First-principles data

RuCoPbO6 in P312, No. 149, neutral interstitial H atom (H_{i}), 27-atom supercell / HSE06 / net spin moment of the cell 4.952 μB / largest spin moment on one atom 1.253 μB
ordered BaSe0.25Te0.75 in Pmmm, No. 47, Bi substituting for Te (Bi_{Te}) (site 2 of 2), site fraction 1/12 / optB88-vdW / net spin moment of the cell 1 μB / largest spin moment on one atom 0.529 μB
monoclinic GaTe in C2/m, No. 12, Hg substituting for Ga (Hg_{Ga}) (site 1 of 3), site fraction 1/18 / HSE06+D3(BJ) / net spin moment of the cell 1 μB / largest spin moment on one atom 0.220 μB
FeCl4 in Cmmm, No. 65, neutral Fe on the Cl site (Fe_{Cl}) (1-fold site), 30-atom supercell / r2SCAN+rVV10 (remark: doubtful: the moment doesn't fit the electron count, so bands are partly filled on this k-mesh) / net spin moment of the cell 5.667 μB / largest spin moment on one atom 3.860 μB
CaCrF6 in R-3, No. 148, Zn substituting for Ca (Zn_{Ca}), site fraction 1/4 / r²SCAN / net spin moment of the cell 8 μB / largest spin moment on one atom 1.721 μB
cubic perovskite CsVF3, neutral vanadium monovacancy (v_{V}), 40-atom supercell / r2SCAN+D3(BJ) / net spin moment of the cell 1.052 μB / largest spin moment on one atom 2.456 μB
ordered Rb0.5Li0.5Cl in Cmcm, No. 63, Se substituting for Cl (Se_{Cl}) (4-fold site), site fraction 1/24 / TM / net spin moment of the cell 1 μB / largest spin moment on one atom 0.509 μB
CaAl2O4 in P21/m, Zr substituting for Ca, 1 in 4 / PBEsol / net spin moment of the cell 2 μB / largest spin moment on one atom 1.066 μB
LiMnO4 in Cmcm, neutral Mn-on-Li antisite, 48-atom cell / PBEsol+SOC (remark: doubtful: the moment doesn't fit the electron count, so bands are partly filled on this k-mesh) / net spin moment of the cell 5.317 μB / largest spin moment on one atom 3.433 μB / largest orbital moment on one atom, in size 0.009 μB
CsRb2Ag3As2 in R-3m, No. 166, neutral As monovacancy (V_{As}), 32-atom supercell / mTASK (remark: doubtful) / net spin moment of the cell 1 μB
antifluorite Mg2C, Se substituting for C (Se_{C}), site fraction 1/16 / AM05 (remark: doubtful: the moment doesn't fit the electron count, so bands are partly filled on this k-mesh) / net spin moment of the cell 0.815 μB / largest spin moment on one atom 0.023 μB
Co2NiAg in I4/mmm, No. 139, Pb substituting for Ag (Pb_{Ag}), site fraction 1/9 / vdW-DF-C09 (remark: doubtful) / net spin moment of the cell 34.71 μB
V2O3F3 in P1, No. 1, W substituting for vanadium (W_{V}) (site 1 of 4), site fraction 1/12 / PBEsol / net spin moment of the cell 7 μB / largest spin moment on one atom 0.691 μB
ZnAl6SnN8 in P-42m, Pb substituting for Al (site 3 of 3), 1 in 12 / LDA (remark: doubtful) / net spin moment of the cell 0.086 μB / largest spin moment on one atom 0.016 μB
Mg2SiTe4 in I-42m, Sb substituting for Te, 1 in 20 / r²SCAN / net spin moment of the cell 1 μB / largest spin moment on one atom 0.321 μB
AuAsS4 in P-1, No. 2, neutral Au on the S site (Au_{S}) (site 3 of 4), 36-atom supercell / TASK / net spin moment of the cell 0.999 μB / largest spin moment on one atom 0.222 μB
Cd4Hg2Se3Te3 in P3m1, Ag substituting for Hg (next to 1 Se and 3 Te), 1 in 6 / PBE0 (remark: doubtful) / net spin moment of the cell 0.000 μB / largest spin moment on one atom 0.000 μB
Pb8S3Se4Te in P4/mmm, Br substituting for Se (site 2 of 2), 1 in 8 / PBEsol (remark: doubtful) / net spin moment of the cell 0.210 μB / largest spin moment on one atom 0.026 μB
KSnFBr2 in P21/m, No. 11, neutral Br monovacancy (V_{Br}) (5-fold site), 30-atom supercell / r²SCAN / net spin moment of the cell 1 μB / largest spin moment on one atom 0.085 μB
As2O3, Ge substituting for As (Ge_{As}) (site 2 of 2) in a sheet, site fraction 1/8 / WC / net spin moment of the cell 1 μB / largest spin moment on one atom 0.530 μB
CsFeS2O8 in P-3, No. 147, neutral S monovacancy (V_{S}), 36-atom supercell / r2SCAN+rVV10 (remark: not the ground state) / net spin moment of the cell 15 μB / largest spin moment on one atom 4.089 μB
chalcopyrite MgSiAs2, Pd substituting for Si (Pd_{Si}), site fraction 1/16 / TASK / net spin moment of the cell 1.989 μB / largest spin moment on one atom 0.524 μB
KN2O2SF5 in P21/m, No. 11, P substituting for O (P_{O}) (2-fold site), site fraction 1/8 / rVV10 / net spin moment of the cell 1 μB / largest spin moment on one atom 0.255 μB
Hf2TiVO8 in Pmmm, No. 47, neutral Hf monovacancy (v_{Hf}) (site 2 of 2), 36-atom supercell / r²SCAN / net spin moment of the cell 1 μB / largest spin moment on one atom 0.487 μB